Computed values

Ru(EtCp)(dmpd) adsorbed on Ru(0001) precovered with 1.3 dmpd per nm², 1.59 nm² cell, dmpd: 2,4-dimethylpentadienyl / rev-vdW-DF2 (remark: this method missed its lab check on clean surfaces; it binds differently on the clean surface) / E$_{ads}$ − E$_{ads}$(clean surface), positive if weaker 0.33 eV
atomic H adsorbed on Rh(111) precovered with 5.1 H per nm², 1.57 nm² cell / rev-vdW-DF2 (remark: this method missed its lab check on clean surfaces; the clean surface's cell may differ in width) / E$_{ads}$ − E$_{ads}$(clean surface), positive if weaker 0.02 eV
adsorbed Si$_{2}$H$_{6}$ on the Si-terminated (111) surface of C54-phase TiSi$_{2}$ at a CH$_{3}$CH(CH$_{3}$)O precoverage of 4.4 nm⁻², slab area 1.36 × 10⁻¹⁴ cm² per cell / optB88-vdW//rev-vdW-DF2 (remark: the same calculation in rev-vdW-DF2 missed its lab check on clean surfaces; the surface itself rearranges; the layer rearranges into a lower form than its reference; an adsorbed state may be short-lived; the search may have missed a lower arrangement of the layer; it binds differently on the clean surface) / E$_{ads}$ − E$_{ads}$(clean surface), positive if weaker 0.17 eV
Co(CO)_ad on the mixed Co–Si termination of CoSi(100) already covered by Si adatoms at an areal density of 12.8 nm⁻², slab area 1.17 × 10⁻¹⁴ cm² per cell / r2SCAN+rVV10//rev-vdW-DF2 (remark: the same calculation in rev-vdW-DF2 missed its lab check on clean surfaces; the energy of spin polarization is rev-vdW-DF2's; the slab's lower magnetic state isn't used) / E$_{ads}$ − E$_{ads}$(clean surface), positive if weaker -1.07 eV
Ta((CH3)3CN)(N(CH3)2)3 adsorbed on Al-terminated Al3Ta(110) precovered with 15.1 H per nm², slab area 1.86 × 10⁻¹⁴ cm² per cell / r2SCAN+rVV10//rev-vdW-DF2 (remark: the same calculation in rev-vdW-DF2 missed its lab check on clean surfaces; it binds differently on the clean surface) / E$_{ads}$ − E$_{ads}$(clean surface), positive if weaker 1.59 eV
Mo((CH3)3CN) adsorbed on Mo(110) precovered with 10.7 O per nm², 1.12 nm² cell / r2SCAN+rVV10//rev-vdW-DF2 (remark: the same calculation in rev-vdW-DF2 missed its lab check on clean surfaces; the layer rearranges into a higher form than its reference, and a lower one may exist; a bond is so stretched that an adsorbate may be little more than its pieces; a ligand is bound by another atom than usual; the layer has a lower arrangement that the search missed) / E$_{ads}$ − E$_{ads}$(clean surface), positive if weaker 1.18 eV
MoF$_{6}$ adsorbate on a tetragonal MoSi$_{2}$(112) slab with Si termination and a pre-existing Si adlayer of 16.9 atoms/nm², slab area 1.24 × 10⁻¹⁴ cm² per cell / rev-vdW-DF2 (remark: this method missed its lab check on clean surfaces; the layer rearranges into a lower form than its reference; a ligand has nearly left the adsorbed molecule; the layer has a lower arrangement that the search missed) / E$_{ads}$ − E$_{ads}$(clean surface), positive if weaker 0.20 eV
AlI$_{3}$ adsorbed on the Cl-precovered (7.8 nm⁻²), Al/Ir-terminated IrAl(110) surface, slab area 1.02 × 10⁻¹⁴ cm² per cell / rev-vdW-DF2 (remark: this method missed its lab check on clean surfaces; the layer rearranges into a higher form than its reference, and a lower one may exist; it may split as it lands; it binds differently on the clean surface) / E$_{ads}$ − E$_{ads}$(clean surface), positive if weaker 2.54 eV
Ni(CO)$_{4}$ adsorbed on the CH$_{3}$-precovered (5.3 nm⁻²), Al/Ni-terminated NiAl(110) surface, slab area 0.94 × 10⁻¹⁴ cm² per cell / rev-vdW-DF2 (remark: this method missed its lab check on clean surfaces; the layer rearranges into a lower form than its reference; it binds differently on the clean surface) / E$_{ads}$ − E$_{ads}$(clean surface), positive if weaker 0.10 eV
Al(CH$_{3}$)$_{2}$Cl on the Al-terminated CuAl$_{2}$(001) slab (θ phase, initial Cl adatom density 8.2 per nm²), slab area 1.46 × 10⁻¹⁴ cm² per cell / optB88-vdW//rev-vdW-DF2 (remark: the same calculation in rev-vdW-DF2 missed its lab check on clean surfaces; the surface itself rearranges; it binds differently on the clean surface) / E$_{ads}$ − E$_{ads}$(clean surface), positive if weaker 0.80 eV
Ir(EtCp)(chd) adsorbed on Ir(211) precovered with 7.7 O per nm², 1.82 nm² cell, chd: 1,3-cyclohexadiene / r2SCAN+rVV10//rev-vdW-DF2 (remark: the same calculation in rev-vdW-DF2 missed its lab check on clean surfaces; it binds differently on the clean surface) / E$_{ads}$ − E$_{ads}$(clean surface), positive if weaker 3.38 eV
atomic H adsorbed on Ni/Si-terminated NiSi(111) precovered with 1.9 acac per nm², 1.54 nm² cell, acac: acetylacetonate / optB88-vdW//rev-vdW-DF2 (remark: the same calculation in rev-vdW-DF2 missed its lab check on clean surfaces; the clean surface's cell may differ in width) / E$_{ads}$ − E$_{ads}$(clean surface), positive if weaker 0.03 eV
SiH3SiHSiH3 adsorbed on Ru/Si-terminated CsCl-type RuSi(110) precovered with 1.2 dmbd per nm², 1.7 nm² cell, dmbd: 2,3-dimethylbutadiene / r2SCAN+rVV10//rev-vdW-DF2 (remark: the same calculation in rev-vdW-DF2 missed its lab check on clean surfaces; a bond is so stretched that an adsorbate may be little more than its pieces; an adsorbed state may be short-lived; the clean surface's cell may differ in width) / E$_{ads}$ − E$_{ads}$(clean surface), positive if weaker 0.58 eV
Si$_{2}$H$_{6}$ adsorbed on the Si-terminated TaSi$_{2}$(10$\bar{1}$2) surface pre-covered by 6.5 I nm⁻², slab area 1.53 × 10⁻¹⁴ cm² per cell / RPBE//rev-vdW-DF2 (remark: the same calculation in rev-vdW-DF2 missed its lab check on clean surfaces; the surface itself rearranges; an adsorbed state may be short-lived; an adsorbate has partly split; it may split as it lands; the search may have missed a lower arrangement of the layer; it binds differently on the clean surface) / E$_{ads}$ − E$_{ads}$(clean surface), positive if weaker 0.59 eV
Co(CO)$_{3}$(NO) adsorbed on the Si-terminated CoSi$_{2}$(111) surface pre-covered by 2.7 Co nm⁻², slab area 1.12 × 10⁻¹⁴ cm² per cell / r2SCAN+rVV10//rev-vdW-DF2 (remark: the same calculation in rev-vdW-DF2 missed its lab check on clean surfaces; an adsorbed state may be short-lived; it may split as it lands; it binds differently on the clean surface) / E$_{ads}$ − E$_{ads}$(clean surface), positive if weaker -1.31 eV
RuO$_{4}$ adsorbed on the C$_{2}$H$_{5}$-precovered Al-terminated RuAl(100) surface (4.7 C$_{2}$H$_{5}$/nm²), slab area 1.07 × 10⁻¹⁴ cm² per cell / rev-vdW-DF2 (remark: this method missed its lab check on clean surfaces; the layer rearranges into a higher form than its reference, and a lower one may exist; the surface itself rearranges) / E$_{ads}$ − E$_{ads}$(clean surface), positive if weaker 1.67 eV